DFT results

1. InBNSb (space group No. 8): rVV10 average distance from the B site to its first coordination shell 1.635 Å
2. Ga4B2N3Sb3 (space group No. 8): r²SCAN average distance from the B site to its first coordination shell 1.528 Å